r2SCAN+rVV10 gives the (011) surface of C8H7CoN3O2S2 (P-1) (ending in S over C) a change in distance of the outermost S atoms from the slab midplane on relaxation of 0.01 Å. r2SCAN with HSE06 band edges predicts that a V_{N} center in Ga7BN8 (Cm, #8) (site 4b at 0.08 0.28 0.53) (remark: further charges may be stable) has an unpaired electron number in the q = +2 state of 1, an unpaired electron number in the q = +1 state of 0.00 and an unpaired electron number in the q = 0 state of 1. r2SCAN with HSE06 band edges predicts that F on O's site in BiB3O6 (Pca21) (site 4a at 0.21 0.31 0.54) (remark: further charges may be stable) has a no-phonon line energy for hole trapping by the defect in charge state 0 of 4.19 eV, a relaxation energy for hole capture in charge state 0 of 1.08 eV, a ⟨ħω⟩ (h⁺ capture, initial q = 0) of 73 meV, a classical barrier for nonradiative hole capture in charge state 0 of 2.23 eV, a luminescence band maximum for radiative capture of a hole by the defect with charge 0 of 3.11 eV and a 300 K emission peak width (FWHM) for capture of a VBM hole by the 0 charge state of 0.70 eV. r2SCAN predicts that a (021)-oriented surface of ZrBiBa2O6 (P-1, #2) (terminated by O over O) has a change in distance of the outermost O atoms from the slab midplane on relaxation of -0.54 Å. HSE06 gives an Y_{Al}-Zn_{Al} pair in corundum (aluminum(III) oxide) (remark: another spin is within 0.1 eV) a magnetic moment (q = +2) of 3 μ_B. r2SCAN gives a (10-11)-oriented surface of Ga2Li3 (R-3m, #166) (terminated by Li over Ga, Li and Ga) a surface energy of 0.76 J/m2. r2SCAN+U predicts that CrSrP2O7 (P21/c, #14) has an E_hull of 0.0 meV/atom and a ρ of 3.68 g/cm³. r2SCAN with HSE06 band edges gives Si on Al's site in Al2Ge2O7 (C2/c) (in the growth that favours it most) a formation energy E_f of the defect with charge +1 for a Fermi level at the top of the valence band of -2.33 eV and a formation energy E_f of the defect with charge -1 for a Fermi level at the top of the valence band of 7.65 eV. r2SCAN with HSE06 band edges predicts that a V_{Ge} center in strontium metagermanate (P-1, #2) (site 2i at 0.25 0.79 0.71, in the growth that favours it most) has a formation energy with the Fermi level at midgap of 4.26 eV. HSE06 gives the (010) surface of YWN3 (Ama2) (ending in N over W, from the bulk band edges) a CBM depth below vacuum of 3.75 eV. r2SCAN with HSE06 band edges predicts that a N_{O} center in V3LaO9 (P21/m, #11) (site 4f at 0.39 0.59 0.56, in the growth that favours it most) (remark: further charges may be stable) has a formation energy E_f of the defect with charge +3 for a Fermi level at the top of the valence band of -1.13 eV, a formation energy E_f of the defect with charge +2 for a Fermi level at the top of the valence band of 0.43 eV, a formation energy E_f of the defect with charge +1 for a Fermi level at the top of the valence band of 2.24 eV, a formation energy E_f of the defect with charge 0 for a Fermi level at the top of the valence band of 4.39 eV and a formation energy E_f of the defect with charge -1 for a Fermi level at the top of the valence band of 6.21 eV. r2SCAN with HSE06 band edges gives Se vacancy in Al2GeSe (I-42d) (in the growth that favours it most) (remark: further charges may be stable) a formation energy with the Fermi level at midgap of 2.45 eV. r2SCAN predicts that a (110)-oriented surface of orthorhombic SnTi3 (terminated by Ti over Sn) has a change in distance of the outermost Ti atoms from the slab midplane on relaxation of -0.09 Å. r2SCAN+rVV10 predicts that a self-trapped electron in AuPS4 (P-1) has a self-trapping energy of 0.03 eV, a level position below the CBM of 0.37 eV and an energy cost of the lattice distortion of 0.34 eV. r2SCAN with HSE06 band edges gives a Mg_{In} center in AlInN2 (Pna21, #33) (remark: further charges may be stable) an unpaired electron number in the q = 0 state of 1 and an unpaired electron number in the q = -1 state of 0.00. r2SCAN with HSE06 band edges predicts that a S_{i} center in Zn4SeS3 (R3m, #160) (in the growth that favours it most) has a formation energy with the Fermi level at midgap of 2.49 eV. r2SCAN predicts that a neutral V_{Ba} center in monoclinic TaBiBa2O6 (Ba-rich) has a ΔEf without atomic relaxation of 8.37 eV and a change in net magnetisation of 0.0 μ_B. HSE06 predicts that a V_{Zn} center in Zn3Te2Se (Cc, #9) (site 4a at 0 0.08 0) has a transition level ε(+2/-1) measured from the VBM of 0.21 eV, a transition level ε(+2/-1) measured down from the CBM of 2.01 eV, a transition level ε(-1/-2) measured from the VBM of 0.22 eV and a transition level ε(-1/-2) measured down from the CBM of 2.01 eV. r2SCAN+rVV10 predicts that titanium triselenide (P21/m, #11) has a theoretical Eg^dir of 0.24 eV. r2SCAN+rVV10 gives a (110)-oriented surface of Hg4TeSe2S (I-42m, #121) (terminated by a half-occupied layer of Se over Hg) an azimuthally averaged tensile surface stress of 0.2 N/m. r2SCAN+rVV10 predicts that CdAc2Br8 (C2/m, #12) has a mean atomic volume of 32.9 Å³/atom. HSE06 gives a Mg_{Al} center in Al4Ba3O9 (P-1, #2) (site 2i at 0.41 0.18 0.81) (remark: further charges may be stable) a transition level ε(+1/0) measured from the VBM of 0.56 eV, a transition level ε(+1/0) measured down from the CBM of 4.86 eV, a transition level ε(0/-1) measured from the VBM of 0.75 eV and a transition level ε(0/-1) measured down from the CBM of 4.67 eV. r2SCAN with HSE06 band edges predicts that a V_{Y} center in AuYBaS3 (Cmcm, #63) (in the growth that favours it most) (remark: further charges may be stable; By its imaginary polar vibration the perfect crystal would distort at 0 K, and these numbers are for the undistorted form) has a formation energy with the Fermi level at midgap of -1.14 eV. HSE06 gives a Tb_{Ba} center in ZnBa2Sb2 (Ibam, #72) (remark: 4f levels left out) a transition level ε(+1/0) measured from the VBM of 0.77 eV and a transition level ε(+1/0) measured down from the CBM of 0.03 eV. r2SCAN predicts that a (010)-oriented surface of Fe2La2S5 (Cmc21, #36) (terminated by FeS2 over S, from the bulk band edges) has a valence band maximum below the vacuum level of 5.08 eV. r2SCAN with HSE06 band edges gives a V_{H} center in NH4CsF2 (Pnma, #62) (site 8d at 0.17 0.55 0.44) an unpaired electron number in the q = +1 state of 0.00, an unpaired electron number in the q = 0 state of 1 and an unpaired electron number in the q = -1 state of 0.00. r2SCAN with HSE06 band edges gives interstitial O in delafossite AgScO2 (R-3m) (in equilibrium with the phases into which the crystal would decompose) (remark: further charges may be stable) a formation energy with the Fermi level at midgap of 1.92 eV. r2SCAN gives a (0001)-oriented surface of Cr3Cu2GeS8 (R-3m, #166) (terminated by Ge over Cu and, on the other side, terminated by Cu over 3 S) a mean surface energy γ of 0.66 J/m2 and a mean tensile surface stress averaged over in-plane directions of 0.0 N/m. r2SCAN gives a (010)-oriented surface of Zr5HfC6 (C2/m, #12) (terminated by Zr2C2 over HfZrC2) a work function φ of 3.36 eV. r2SCAN predicts that a (001)-oriented surface of Pd2As (Cmc21, #36) (terminated by Pd over Pd and Pd and, on the other side, terminated by Pd over As) has a mean surface energy γ of 1.24 J/m2 and a mean tensile surface stress averaged over in-plane directions of 1.9 N/m. r2SCAN with HSE06 band edges gives a V_{N} center in P4ON6 (Pnnm, #58) (site 8h at 0.18 0.88 0.3) (remark: further charges may be stable) an unpaired electron number in the q = +1 state of 0.00, an unpaired electron number in the q = 0 state of 1, an unpaired electron number in the q = -1 state of 0.00, an unpaired electron number in the q = -2 state of 1 and an unpaired electron number in the q = -3 state of 0.00. r2SCAN gives a (111)-oriented surface of Tl5Ce3 (Cmcm, #63) (terminated by Ce over Ce and 3 Tl) an azimuthally averaged tensile surface stress of 0.9 N/m.